With HSE06, we obtain for Mo at the La position in delafossite CuLaO2 (1 out of 13) a calculated highest occupied to lowest unoccupied eigenvalue gap of 2.289 eV and a total spin moment per cell of 3 μ_B.
With LDA, we obtain for Al2Ga2As3Sb (Cmm2, #35) a calculated maximum bandgap in the neighbourhood of the Fermi energy of 0.343 eV and a calculated highest occupied to lowest unoccupied eigenvalue gap of 0.343 eV.
Calculations on LaSbO4 (lanthanum orthoantimonate) (I4_1/a, #88) with HSE06 yield a heat of formation of -2.43 eV atom⁻¹.
Calculations on a neutral Mn interstitial in MnAu4Al2 (I4/mmm) (28-atom cell) with N12 yield a N(E) within ~0.4 eV of EF of 0.503 states/eV per atom, a spin polarisation in the vicinity of the Fermi level of -7.80 %, a total spin moment per cell of 3.762 μ_B and a max. atomic spin moment ms of 3.697 μ_B.
With r2SCAN, we obtain for As at the Pb position in PbAu2Yb2 (P4/mbm, #127) (1 out of 6) (remark: doubtful) a substitution energy of -0.31 eV.
With HSE06, we obtain for Li at the Ti position (site 2 of 2) in γ-trititanium pentoxide (1 out of 12) (remark: doubtful: it includes the strain energy of another functional's geometry) a substitution energy of -0.12 eV.
With HSE06, we obtain for P at the N position (site 4 of 6) in Al3Ga2ScN6 (P3m1, #156) (1 out of 18) a calculated maximum bandgap in the neighbourhood of the Fermi energy of 3.571 eV and a calculated highest occupied to lowest unoccupied eigenvalue gap of 3.571 eV.
Calculations on a neutral Li-on-Pb antisite in beta-PbLi (Pm-3m, #221) (lead-rich, 32 atoms/cell) with r2SCAN yield a formation energy E_f of 0.62 eV.